Q: What does r2SCAN give for Tm2AlGe3 in Pnma (remark: 4f moments left out)?
A: The net spin moment is 0.00 μB per atom.

Task: estimate the r2SCAN result for Hf2AuBe2 in P4/mbm.
Answer: net spin moment 0.00 μB per atom

Task: estimate the r2SCAN result for BaNiPbSn3 in Cmcm.
Answer: net spin moment 0.00 μB per atom

Q: What does r2SCAN give for NiSi2P3 in I-4m2?
A: The net spin moment is 0.00 μB per atom.

Task: estimate the r2SCAN+rVV10 result for ordered Rb0.25Li0.75Cl in Pmmm.
Answer: net spin moment 0.00 μB per atom

Q: What does r2SCAN give for Tl4Al3Ge3O12Cl in P-43n?
A: The net spin moment is 0.00 μB per atom.

Task: estimate the r2SCAN result for LiCu2VS4 in P-42m.
Answer: net spin moment 0.00 μB per atom

Q: What does r2SCAN+rVV10 give for BiPO4 in I41/a?
A: The net spin moment is 0.00 μB per atom.